Computed values

HSE06 on r2SCAN geometries gives an O atom (bonded to 2 In and 2 Zn; to 1 In and 2 Zn without the defect; 3.78 Å from the defect) at interstitial H (charge -1; as a hydroxyl; nearest metals Ga at 2.5 Å, Zn at 2.7 Å, In at 2.8 Å, In at 3.1 Å and In at 3.1 Å) in low-density non-crystalline InGaZnO4 (mass density 4.75 g/cm³) (remark: such values missed their lab check; a learned potential made the glass; metals trap two of the electrons, and in HSE06 such forms are almost never as stable as charge +1; includes a lasting rearrangement of the glass) a ¹⁷O quadrupole coupling C_Q (eQV_zz/h) of -1.16 MHz.